First-principles data

compound	space group	case	method	remark	lowest resonance frequency of phonon scattering from scattering phase shifts, sharp and broad resonances alike [THz]
rutile SnO2	P42/mnm	F on O's site, charge +1	HSE06 (partly with r2SCAN force constants) + T-matrix	not checked against measurements; the defect's scattering is probably a little low; a charged defect's resonance can depend on the cell's size	6.7
β-silicon carbide	-	point defect Se_C, charge +1, 1 unpaired electron	r2SCAN + T-matrix	not checked against measurements; the defect's scattering is probably a little low; a charged defect's resonance can depend on the cell's size; leaves out scattering by the defect's spin or reorientation; sensitive to a small gap between the defect's levels	5.2
B1 magnesia	-	Mg-site vanadium, neutral, 3 unpaired electrons	PBEsol (partly with r2SCAN force constants) + T-matrix	not checked against measurements; leaves out scattering by the defect's spin or reorientation	13
zinc-blende Ge₀.₅Si₀.₅	F4̄3m	point defect Ni_Ge, ordered model, neutral	r2SCAN + T-matrix	not checked against measurements; rough, as its electronic state depends on the k-points; the real, disordered material conducts heat much less well	1.2
carbon	Fd3̄m	point defect K_C, charge +1, 2 unpaired electrons	r2SCAN + T-matrix	not checked against measurements; leaves out scattering by the defect's spin or reorientation	7.5
wurtzite gallium(III) nitride	P6₃mc	point defect Sb_Ga, neutral	HSE06 (partly with r2SCAN force constants) + T-matrix	not checked against measurements	2.7
zinc-blende gallium(III) phosphide	-	point defect F_P, neutral, F relaxed off the site, like an interstitial beside a vacancy	PBEsol (partly with r2SCAN force constants) + T-matrix	not checked against measurements; rough, as an atom is too loosely held to be harmonic	2.0
diamond-cubic Ge	Fd-3m	I on Ge's site, charge +1	r2SCAN + T-matrix	not checked against measurements; rough, as its electronic state depends on the k-points; sensitive to a small gap between the defect's levels	1.5
alpha-aluminum oxide	R3̄c	point defect Li_Al, charge -2	r2SCAN + T-matrix	not checked against measurements; the defect's scattering is probably a little low; a charged defect's resonance can depend on the cell's size	8.9
monoclinic hafnia	-	hafnium monovacancy (V_Hf), charge -4	HSE06 (partly with r2SCAN force constants) + T-matrix	not checked against measurements; the defect's scattering is probably a little low; a charged defect's resonance can depend on the cell's size; the change in the bonds probably reaches beyond the atoms calculated; the host's anharmonic force constants fit less well than usual; a lower structure may have been missed; this charge state may not be the stable one	2.9
zinc-blende InAs	F-43m	B on In's site, neutral	r2SCAN + T-matrix	not checked against measurements; the host's gap nearly or wholly closes in this functional	2.7
AlSb	F-43m	Zr on Al's site, charge +1	PBEsol (partly with r2SCAN force constants) + T-matrix	not checked against measurements; the defect's scattering is probably a little low; a charged defect's resonance can depend on the cell's size	1.3
wurtzite beryllia	-	point defect C_Be, charge -2, C relaxed off the site, like an interstitial beside a vacancy	PBEsol (partly with r2SCAN force constants) + T-matrix	not checked against measurements; the defect's scattering is probably a little low; a charged defect's resonance can depend on the cell's size	5.3
β-silicon nitride	-	point defect Pt_Si, charge -4, Pt relaxed off the site	r2SCAN + T-matrix	not checked against measurements; the defect's scattering is probably a little low; a charged defect's resonance can depend on the cell's size; this method makes the pure crystal's conductivity far too high	2.3
rutile GeO2	P42/mnm	N on O's site, charge -1	r2SCAN + T-matrix	not checked against measurements; the defect's scattering is probably a little low; a charged defect's resonance can depend on the cell's size	6.3
zinc-blende gallium(III) arsenide	-	point defect O_As, neutral, 1 unpaired electron, O relaxed off the site	r2SCAN + T-matrix	not checked against measurements; leaves out scattering by the defect's spin or reorientation	3.5
indium gallium zinc oxide	R3m	point defect B_In, ordered model, neutral, B relaxed off the site, like an interstitial beside a vacancy	PBEsol (partly with r2SCAN force constants) + T-matrix	not checked against measurements; the real, disordered material conducts heat much less well	2.3
monoclinic gallium(III) oxide	-	point defect Rh_Ga, octahedral Ga site, neutral	PBEsol (partly with r2SCAN force constants) + T-matrix	not checked against measurements	5.0
cubic indium(III) oxide	-	point defect Sn_In, S6-symmetric In site, charge +1	HSE06 (partly with r2SCAN force constants) + T-matrix	not checked against measurements; the defect's scattering is probably a little low; a charged defect's resonance can depend on the cell's size	3.7
B3 aluminum arsenide	-	arsenic monovacancy (V_As), charge +1	HSE06 (partly with r2SCAN force constants) + T-matrix	not checked against measurements; the defect's scattering is probably a little low; a charged defect's resonance can depend on the cell's size; a lower structure may have been missed; this charge state may not be the stable one; rough, as an atom is too loosely held to be harmonic	0.95
zinc-blende boron phosphide	-	point defect Cr_B, charge -1	r2SCAN + T-matrix	not checked against measurements	5.5